[DFT-PBEsol] Ti3VMn2C (titanium vanadium manganese carbide) (Fd-3m): volume = 12.4 Å³/atom
[DFT (r2SCAN)] La3Sc2AlO9 (C2/c): volume = 12.5 Å³/atom